hexagonal N₂TeZr₂ [P6₃/mmc], under biaxial strain of +2% in the (0001) plane
functional: PET-MAD-S 1.6 (machine-learned potential)
atomic volume: 17 A^3/atom

cubic F₆Li₂NaZn [Fm3̄m]
functional: r2SCAN
atomic volume: 13 A^3/atom